Pd-doped Σ5 (210)[001] symmetric tilt grain boundary of bcc Mo, one impurity atom per 0.89 nm²; PBEsol (remark: only its sign in r2SCAN was checked against measurements); Rice-Wang ΔW_sep per solute, most favorable free-surface site on either side of the fracture (< 0 embrittling) -0.91 eV
gaseous W(CO)(NO), name: carbonyl(nitrosyl)tungsten; ωB97M-V//ωB97X-D3(BJ) (remark: not checked against measurements; spin-contaminated); vertical electron affinity EA_v 1.74 eV; AEA 1.79 eV; anion vertical detachment energy 1.84 eV
interstitial O in amorphous In-Ga-Zn-O with an In:Ga:Zn atomic ratio of 4:1:1, at a site where it relaxes in charge state 0 to a peroxide ion, with O–In bonds of 2.10 and 2.37 Å on one O and 2.23 and 2.28 Å on the other; HSE06 (remark: a learned potential made the glass; not checked against measurements, and a related check on crystals missed; one site in one model); charge-state transition level (2-/0) referenced to the VBM 1.37 eV
monoclinic HfO2 in P21/c, Sn on Hf's site, charge +1, spin 1/2, about C1 symmetry, nucleus: O with 3 Hf at 2.03 to 2.16 Å, 2.82 Å from the atom with the most spin; HSE06; l = 1 component of the spin population in the atom's PAW sphere 0.045 electrons
surface-fluorinated wurtzite ZnO(10-10), θ(F) = 11.9 nm⁻², reaction ZnI* + F* + SiI4(g) → ZnI2* + SiFI3(g) at a top Zn atom (originally bonded to 4 F and 1 O), 1.34 nm² surface cell; HSE06-D3(BJ)//r²SCAN+rVV10 (remark: not checked against measurements; a state may be metastable; the surface is metastable, as it has a lower form); reaction energy of the ligand uptake step -1.19 eV
CH on CsCl-type RuSi(110) with mixed Ru/Si termination, surface cell area 0.97 nm²; rev-vdW-DF2 (remark: not checked against measurements); E_f per adsorbate at 1.0 nm⁻² (average, referenced to CH4(g) and H2(g)) 1.54 eV; E_f per adsorbate at 4.1 nm⁻² (average, referenced to CH4(g) and H2(g)) 1.41 eV; E_f per adsorbate at 6.2 nm⁻² (average, referenced to CH4(g) and H2(g)) 1.43 eV; E_f per adsorbate at 8.2 nm⁻² (average, referenced to CH4(g) and H2(g)) 1.52 eV; E_f per adsorbate at 9.3 nm⁻² (average, referenced to CH4(g) and H2(g)) 1.60 eV; E_f per adsorbate at 10.3 nm⁻² (average, referenced to CH4(g) and H2(g)) 1.65 eV
gas-phase ion-pair formation e⁻ + VMe2 → VMe⁺ + CH3⁻ + e⁻; ωB97M-V//ωB97X-D3(BJ) (remark: not checked against measurements; a structure keeps a stray imaginary mode); reaction threshold energy from thermochemistry at 0 K 9.08 eV
Lu/F co-substituted rutile TiO2 (1 Ti-site Lu and 1 O-site F per 8 f.u.), stress-free orthorhombic cell (Imm2), most stable ordering examined; HSE06 on r²SCAN+rVV10 geometries (remark: not checked against measurements; 4f levels left out); theoretical bandgap energy 3.69 eV
reaction Si(CH3)(N(C(CH3)(NCH3))(CH3))* → SiN(C(CH3)(NCH3))(CH3)* + CH3* on Cu(111); r²SCAN+rVV10//rev-vdW-DF2 (remark: the same calculation in rev-vdW-DF2 missed its lab check); transition-state energy relative to the adsorbed reactant 1.43 eV
gas-phase reaction Al(SiCl3)Cl2 → AlCl2 + SiCl3; CCSD(T)//PBE0-D3(BJ) (remark: not checked against measurements); bond strength as the dissociation enthalpy at T = 298 K 293.9 kJ/mol
gaseous TaCl5(PMe3), name: pentachloro(trimethylphosphine)tantalum; B2GP-PLYP-D3(BJ)//ωB97X-D3(BJ) (remark: not checked against measurements); IE_v 9.58 eV; IP_ad 8.85 eV; vertical electron affinity EA_v 1.77 eV; AEA 2.10 eV; anion vertical detachment energy 2.38 eV
bare (0001) face of ruthenium, HfI4 adsorbed on a full inhibitor layer of 3-hexyne (bound by hexyne → C6H9* + ½ H2; 3.2 per nm²), 1.57 nm² supercell; rev-vdW-DF2//r²SCAN+rVV10 (remark: not checked against measurements); molecular adsorption energy (negative if bound) -0.51 eV
dissociative (e,2e) reaction of gas-phase PF4 leading to neutral PF3 and the F⁺ ion; B2GP-PLYP-D3(BJ)//ωB97X-D3(BJ) (remark: not checked against measurements); reaction threshold energy from thermochemistry at 0 K 19.73 eV
beta-trisilicon tetranitride in P6_3/m, point defect P(N), 6h position of the nitrogen sublattice, uncharged, phosphorus off the lattice site after relaxation; r²SCAN + T-matrix (remark: not checked against measurements; this method makes the pure crystal's conductivity far too high); resonant frequency of phonon–defect scattering 4.8 THz
the reaction Ti(C2H5)F3* → Ti(C2H4)F3* + H* on Al-terminated Al3Ti(110); rev-vdW-DF2 (remark: the barrier may be too low, as DFT didn't follow the whole path); d(C–H) at the transition state for the bond being cleaved 1.55 Å; rigid-slab imaginary frequency at the first-order saddle point, given as a positive number 560 cm^-1; total net Bader charge of the adsorbed species in the TS geometry -1.66 e; zero-point energy correction to the forward activation energy -0.12 eV
AlMe2Cl adsorbed on GaN(0001), with three Cl for every four top Ga atoms, intact molecule, surface coverage 0.95 nm^-2; r²SCAN+rVV10 (remark: not checked against measurements; the slab has an unscreened polarization field; counts from the monomer, though the vapour can be largely dimers; at best metastable, as a reacted form is lower in r2SCAN+rVV10; a bond of the surface opens); E_ads (negative for stable adsorption) -0.72 eV
elementary step CH3CH(CH)OH* + * → CH3CH(C)OH* + H* on Co(0001); harmonic transition-state theory on RPBE//rev-vdW-DF2; log10 of the forward rate constant in s⁻¹ at 200 °C 12.4; log10 of the forward rate constant in s⁻¹ at 300 °C 12.6; log10 of the forward rate constant in s⁻¹ at 400 °C 12.8; log10(k_rev/s⁻¹) at 300 °C, per site at unit coverages 7.4
pristine amorphous InGaZnO4, etch step CF3I(g) → CF3 (on 1 O) + I (on 2 Zn) (CF3I breaking its C-I bond), 1.16 nm² surface cell; r²SCAN+rVV10 (remark: one patch of a glass that a learned potential made); Δμ_z per cell (surface with adsorbed products − initial surface, z pointing out of the surface) 0.06 e Å
Ga-N bond breaking by HF2⁻(aq) in GaN modeled as a Ga(OH)2(H2O)-NHGa(OH)2(H2O) cluster, plus 3 explicit H2O, etchant conc. 1 M, route beginning with attachment of the incoming group to the metal; LC-ωPBE-D3(BJ)/SMD//B3LYP-D4 (remark: this method missed its lab check; includes the metal's uptake of water; the metal may hold too few waters; forms with a further bridge, which can be much lower, were left out); product-complex free energy at 25 °C, referenced to the free reactants -25.2 kJ/mol
Ag2BiO3 in Pnna, r2SCAN-optimized geometry with lattice parameters a < b < c; HSE06 + Boltzmann transport with a constant relaxation time (remark: the same calculation in r2SCAN missed its lab check on Hall coefficients for a constant mean free path; its Fermi surface is small, so slight doping could change this greatly; so anisotropic that a polycrystal's value can lie far from the mean); normal Hall coefficient at 295 K (low field along a, negative for n-type conduction) -604 ×10⁻¹⁰ m³/C; initial slope dρ_H/dB of the ordinary Hall resistivity for B ∥ b at 295 K (negative if electron-like) -359 ×10⁻¹⁰ m³/C; R_H (ordinary, B → 0, B ∥ c, T = 295 K, negative if electron-like) 278 ×10⁻¹⁰ m³/C; ordinary R_H at 295 K (low-field limit, directional average, negative if electron-like) -228 ×10⁻¹⁰ m³/C
Ge(100)-(2×1)-H phase with all dimers doubly occupied as H–Ge–Ge–H, band of the Ge-Si stretch of Si bonded to three C and Ge (mixed with the motion of the slab's own bonds; one mode per cell) at the reacting site after the step Ge-H* + SiMe3(NMe2) → Ge-SiMe3* + HNMe2, cell area 1.3 nm²; rev-vdW-DF2 (remark: the product may have lower forms); harmonic normal-mode frequency 327 cm^-1
Si(100)-(2×1)-H phase with all dimers doubly occupied as H–Si–Si–H, band of the antisymmetric C-H stretch of CH3 bonded to N (the higher in wavenumber of 2 such; one mode per cell) at the reacting site after the step Si-H* + Hf(NEtMe)4 → Si-Hf(NEtMe)3* + HNEtMe, cell area 1.2 nm²; PBEsol (remark: not checked against measurements; the product may have lower forms); IR intensity per cell with the field normal to the surface 0.3 km/mol
gaseous ZnMe(OPh), name: methyl(phenoxo)zinc; ωB97M-V//ωB97X-D3(BJ); energy of the optimised cation relative to the vertically ionised molecule -0.29 eV
dissociative (e,2e) reaction of gas-phase NbCl5(PH3) leading to neutral NbCl4(PH3) and the Cl⁺ ion; r²SCAN-D4//ωB97X-D3(BJ) (remark: not checked against measurements); reaction threshold energy from thermochemistry at 0 K 16.15 eV
pre-reaction complex of the gas-phase insertion InCl3 + SiCl2 → In(SiCl3)Cl2, spin multiplicity 1; PBE0-D3(BJ)//ωB97X-D3(BJ) (remark: not checked against measurements); ΔH_298 with respect to the isolated reactants -81.5 kJ/mol
elemental iron in Im-3m, interstitial N diffusion, FM, p(NH3) = p(H2) = 1 bar, dilute limit assumed, compound formation neglected; RPBE + harmonic transition-state theory (remark: this method missed its lab check on diffusivities); log10 P (permeability in atoms/m/s, T = 100 °C) 2.1; log10 P (permeability in atoms/m/s, T = 400 °C) 11.8
the gas-phase dissociative ionization e⁻ + SeH(OtBu) → SeH⁺ + OtBu + 2 e⁻; CCSD(T)//ωB97X-D3(BJ) (remark: not checked against measurements); reaction threshold energy from thermochemistry at 0 K 12.02 eV
intermediate in the aqueous cleavage of the Ge-Si bond of Ge(OSiH3)2(SiH3)-SiH3 (a cluster model of SiGe under its native oxide) by HF, 3 further explicit waters, etchant at 1 mol/L, associative path; at this point: adduct; ωB97M-V/SMD//B3LYP-D4; Ge(central)–Si(leaving) Wiberg index 0.94; IAO charge on the central Ge atom 0.85 e; leaving Si atom charge (IAO) 0.44 e; WBI(Ge–F, new bond) 0.26
dissociation of adsorbed CH2C into CHC* and H* on Al-terminated Al3Ta(110); RPBE//rev-vdW-DF2 (remark: not checked against measurements); reaction energy at infinite separation of the adsorbed species 0.76 eV
gas-phase dissociative electron attachment e⁻ + SiMeF2 → SiMeF⁻ + F; ωB97M-V//ωB97X-D3(BJ) (remark: not checked against measurements); reaction threshold energy from thermochemistry at 0 K 4.75 eV
Ir(111), with a quarter layer of O in fcc hollows (2×2), surface Ir atom (bonded to 9 Ir, and to N of the adsorbate; 1.1 Å below the adsorbate-free surface's top heavy atom) beside intact adsorbed N2, coverage 0.98 per nm²; RPBE ΔSCF on r²SCAN+rVV10 geometries; Ir 4f7/2 BE (vs. E_F, one-point calibration to experiment) 60.77 eV; Ir 4f7/2 core-level shift with respect to the substrate line -0.03 eV
pair of bare Mo(110) and, as its reference, amorphous SiO2 with 4.1 OH/nm², initial uptake of Mo(CO)6 after the inhibitor butanal (100 Pa; a full layer wherever it stays), p_precursor = 10 Pa; transition-state theory on r²SCAN+rVV10 (no better than guessing on published processes) (remark: this method missed its lab check on sticking probabilities; first steps on ideal surfaces, not a film's selectivity; one patch of a glass that a learned potential made; the slab has a lower form; this approach missed its lab check on selectivity; uptake on Mo(110) may be too low); decadic logarithm of the uptake rate ratio r(Mo(110))/r(SiO2) at 150 °C -41.6; decadic logarithm of the uptake rate ratio r(Mo(110))/r(SiO2) at 250 °C -34.2; decadic logarithm of the uptake rate ratio r(Mo(110))/r(SiO2) at 350 °C -29.2